Computed values

Q: What does r2SCAN+rVV10 give for the reaction In(CH3)3(g) → In(CH3)2* + CH3* (dissociative adsorption; In(CH3)2 goes to the P atom and CH3 to the In atom) at two top atoms that face each other across a trough (bare In and bare P) on bare InP (110) surface (1.47 nm² surface cell) (remark: the saddle covers only a later part of the step; the saddle may be that of another motion)?
A: The In-P distance at the transition state (a bond that the reaction forms) is 2.57 Å, the C-In distance at the transition state (a bond that the reaction forms) is 2.20 Å and the In-C distance at the transition state (a bond that the reaction breaks) is 3.71 Å.